DFT results

Q: What does r2SCAN give for a NiV4S8(20-1) slab (C2/m) (S-terminated, with 2 S, S and 3 V beneath and, on the other side, Ni-terminated, with S, 2 S, S and V beneath)?
A: The γ_avg is 0.41 J/m2 and the mean direction-averaged surface stress (tensile positive) is -0.2 N/m.